First-principles data

a-Ta2O5 (4.7 OH/nm²), C atom (in C8H20N2OTa; bonded to 3 H and C; C-C 1.53 Å; one of 4 alike) of the adsorbed product of the step O-Ta(NtBu)(NEt2)2* + H2O → O-Ta(NtBu)(NEt2)(OH)* + HNEt2 (earlier: Ta(NtBu)(NEt2)3 binds at O-H and loses NEt2 as HNEt2), coverage 0.79 × 10¹⁴ cm⁻² by PBEsol ΔSCF on r2SCAN+rVV10 geometries (remark: not checked against measurements; one small patch, and a learned potential made the glass; the surface is metastable, as it has a lower form; the product may have lower forms) -> core-level C 1s binding-energy shift (relative to C bonded to 3 H and C in gaseous Ta(NtBu)(NEt2)3, C-C 1.53 Å) -0.85 eV
2×1-reconstructed Si(100) slab with both atoms of every dimer singly Cl-terminated, C atom (bonded to 3 H and Al; one of 2 alike) of intact adsorbed AlHMe2, coverage 0.85 × 10¹⁴ cm⁻² by HSE06 ΔSCF on r2SCAN+rVV10 geometries (remark: not checked against measurements; at best metastable, as a reacted form is lower) -> core-level C 1s binding-energy shift (relative to C bonded to 3 H and Al in gaseous AlHMe2) -1.53 eV
α-Al2O3 in R-3c, C on Al's site next to Y on Al's site, charge +1, atom: C with 3 O at 1.30 Å and 1 Y at 3.12 Å, part of the defect by HSE06 ΔSCF on r2SCAN geometries (remark: such values missed their lab check) -> core-level C 1s binding-energy shift (relative to C on Al's site at charge +1) 0.07 eV
bare Ru(0001), C atom (bonded to 2 H and 2 C; one of 2 alike) of intact adsorbed BuOH, coverage 0.99 per nm² by PBEsol ΔSCF on r2SCAN+rVV10 geometries (remark: not checked against measurements) -> core-level C 1s binding-energy shift (relative to C bonded to 2 H and 2 C in gaseous BuOH, a mean over 2 such atoms, after adding the adsorbate-free surface's work function) -0.81 eV
pristine C54 TiSi2(001), C atom (in CH3Cl2Si; bonded to 3 H and Si) of reacted SiMeCl3 (split into CH3Cl2Si (on Si and Ti) and Cl (on Ti)), coverage 0.64 × 10¹⁴ cm⁻² by RPBE ΔSCF on r2SCAN+rVV10 geometries (remark: not checked against measurements; the thin slab distorts; the surface is metastable, as it has a lower form; other products may be lower; a charge-transfer final state, so the main line may lie higher) -> core-level C 1s binding-energy shift (relative to C bonded to 3 H and Si in gaseous SiMeCl3, after adding the adsorbate-free surface's work function) -2.40 eV
clean (10-10) surface of GaN, C atom (in C6H18HfN3; bonded to 3 H and N; one of 6 alike) of the adsorbed product of the step Hf(NMe2)4 → Hf(NMe2)3* + NMe2*, coverage 1.01 × 10¹⁴ cm⁻² by r2SCAN ΔSCF on r2SCAN+rVV10 geometries (remark: not checked against measurements; the product may have lower forms) -> core-level C 1s binding-energy shift (relative to C bonded to 3 H and N in gaseous Hf(NMe2)4, a mean over 8 such atoms) 0.44 eV, initial-state part of the C 1s shift (relative to C bonded to 3 H and N in gaseous Hf(NMe2)4, a mean over 8 such atoms) 1.53 eV, final-state (screening) part of the C 1s shift (relative to C bonded to 3 H and N in gaseous Hf(NMe2)4, a mean over 8 such atoms) -1.09 eV
bare NiSi(010), in the setting Pnma, whose b is the shortest axis, C atom (bonded to 2 H and 2 C) of intact adsorbed CpH, coverage 0.89 per nm² by r2SCAN ΔSCF on r2SCAN+rVV10 geometries (remark: not checked against measurements; the thin slab distorts; the surface is metastable, as it has a lower form) -> core-level C 1s binding-energy shift (relative to C bonded to 2 H and 2 C in gaseous CpH, after adding the adsorbate-free surface's work function) -1.76 eV, initial-state part of the C 1s shift (relative to C bonded to 2 H and 2 C in gaseous CpH, after adding the adsorbate-free surface's work function) 0.81 eV, final-state (screening) part of the C 1s shift (relative to C bonded to 2 H and 2 C in gaseous CpH, after adding the adsorbate-free surface's work function) -2.57 eV
(101) face of alpha-cristobalite SiO2 carrying 4.9 hydroxyls per square nanometre as single silanols, C atom (in C6H19BHfN3O2; bonded to 3 H and N; one of 6 alike) of the adsorbed product of the step B-O-H* + Hf(NMe2)4 → B-O-Hf(NMe2)3* + HNMe2 (earlier: BCl3 binds at O-H and loses Cl as HCl, then H2O replaces the grafted group's Cl with OH, releasing HCl (twice)), coverage 0.61 × 10¹⁴ cm⁻² by HSE06 ΔSCF on r2SCAN+rVV10 geometries (remark: not checked against measurements; the product may have lower forms) -> core-level C 1s binding-energy shift (relative to C bonded to 3 H and N in gaseous Hf(NMe2)4, a mean over 8 such atoms) -0.17 eV
clean β-Si3N4(0001) slab, C atom (in C5MoO5; bonded to O and Mo, and to N of the surface; C-O 1.35 Å, C-Mo 2.46 Å, C-surface N 1.33 Å) of reacted Mo(CO)6 (split into C5MoO5 (on N and Si) and CO (on N and Si)), coverage 0.67 × 10¹⁴ cm⁻² by r2SCAN ΔSCF on r2SCAN+rVV10 geometries (remark: not checked against measurements; the surface is metastable, as it has a lower form; other products may be lower; less sure, as electrons probably drifted into a level that the hole pulls down) -> core-level C 1s binding-energy shift (relative to C bonded to O and Mo in gaseous hexacarbonylmolybdenum) -1.02 eV, final-state (screening) part of the C 1s shift (relative to C bonded to O and Mo in gaseous hexacarbonylmolybdenum) -1.78 eV
nitrided SiO2 layer on the basal faces of 4H-SiC, C atom (bonded to 1 H at 1.09 Å and 3 Si at 1.99 to 2.02 Å; 2.9 Å from the defect's centre; 0.9 Å into the amorphous SiO2 from the interface at the Si face (0001) of 4H-SiC) at interstitial H (charge -1; 0.7 Å into the amorphous SiO2 from the interface at the Si face (0001) of 4H-SiC) in a stack by r2SCAN ΔSCF on HSE06 geometries (remark: atoms' shifts narrowly missed their lab check; one small model of the interface; includes this model's interface dipole) -> core-level C 1s binding-energy shift (relative to the mean line inside the 4H-SiC without the defect) -0.72 eV
clean Ti(0001), C atom (in C5H14NSi; bonded to 3 H and Si; one of 3 alike) of reacted SiMe3(NMe2) (split into C5H14NSi (on Ti) and H (on Ti)), coverage 0.84 × 10¹⁴ cm⁻² by RPBE ΔSCF on r2SCAN+rVV10 geometries (remark: not checked against measurements; other products may be lower; the hole is probably overscreened in this small cell; a charge-transfer final state, so the main line may lie higher) -> core-level C 1s binding-energy shift (relative to C bonded to 3 H and Si in gaseous SiMe3(NMe2), after adding the adsorbate-free surface's work function) -0.11 eV
pristine monoclinic ZrO2(-111), C atom (bonded to H, N and 2 C; one of 2 alike) of intact adsorbed SiH3(NiPr2), coverage 0.75 × 10¹⁴ cm⁻² by r2SCAN ΔSCF on r2SCAN+rVV10 geometries (remark: not checked against measurements) -> core-level C 1s binding-energy shift (relative to C bonded to H, N and 2 C in gaseous SiH3(NiPr2)) -1.11 eV, initial-state part of the C 1s shift (relative to C bonded to H, N and 2 C in gaseous SiH3(NiPr2)) 0.07 eV, final-state (screening) part of the C 1s shift (relative to C bonded to H, N and 2 C in gaseous SiH3(NiPr2)) -1.18 eV